Compound & Case & Method & Remark & Result \\
\hline
O interstitial at the (101) twin boundary of C54-type TiSi$_2$ & one solute atom per 0.80 nm², with a the shortest axis and c the longest & RPBE & not checked against measurements & segregation energy from an interstitial site in bulk TiSi2 (negative if bound) (most stable site) -0.39 eV \\
interstitial O at the coincidence interface of C54 TiSi2(001) with bcc Ta(110) & one solute atom per 1.18 nm², matched at 6:15 surface cells, rotated by 10.7°, Ta strained by 1.6% and 0.2%, with a the shortest axis and c the longest & RPBE & not checked against measurements; an idealized interface, with no sites tried inside the Ta & segregation energy from an interstitial site in bulk TiSi2 (negative if bound) (most stable site) -2.54 eV \\
interstitial N at the metastable form of the coincidence interface of C54 TiSi2(001) with N-terminated wurtzite AlN(000-1) & one solute atom per 0.79 nm², matched at 4:9 surface cells, rotated by 0.1°, AlN strained by 2.5% and 1.9%, with a the shortest axis and c the longest & r²SCAN & not checked against measurements; an idealized interface, with no sites tried inside the AlN; the clean interface may be only metastable & segregation energy from an interstitial site in bulk TiSi2 (negative if bound) (most stable site) -2.60 eV \\
interstitial H at the coincidence interface of C54 TiSi2(001) with Si-terminated 3C-SiC(111) & most stable interstitial site, one solute atom per 0.59 nm², matched at 3:7 surface cells, rotated by 10.7°, SiC strained by 1.6% and 1%, with a the shortest axis and c the longest & r²SCAN & not checked against measurements; an idealized interface, with no sites tried inside the SiC & segregation energy from an interstitial site in bulk TiSi2 (negative if bound) -0.29 eV \\
interstitial B at the coincidence interface of C54 TiSi2(001) with Ta-terminated WC-type TaN(0001) & most stable interstitial site, one solute atom per 1.38 nm², matched at 7:19 surface cells, rotated by 4.2°, TaN strained by -1.2% and -1.8%, with a the shortest axis and c the longest & r²SCAN & not checked against measurements; an idealized interface, with no sites tried inside the TaN; the host has moments that may be an artifact & segregation energy from an interstitial site in bulk TiSi2 (negative if bound) -1.02 eV \\
nitrogen incorporated interstitially at the coincidence phase boundary between (001)-oriented TiSi$_2$ in the C54 structure and Ti-terminated, (111)-oriented TiN & one solute atom per 1.38 nm², matched at 7:19 surface cells, rotated by 4.2°, TiN strained by -3.1% and -3.6%, with a the shortest axis and c the longest & r²SCAN & not checked against measurements; an idealized interface, with no sites tried inside the TiN; may not be fully relaxed; the host has moments that may be an artifact; the interface was relaxed in a higher electronic state & segregation energy from an interstitial site in bulk TiSi2 (negative if bound) (most stable site) -2.36 eV \\